Simulation summary

r²SCAN+rVV10 predicts that Rb2TlVSe4 (space group I-42m) has a formation energy per atom of -1.03 eV/atom.
DFT-r2SCAN predicts that Pt2ZnIn (space group P4/mmm) has a density of states at the Fermi level with spin-orbit coupling of 0.33 per eV per atom.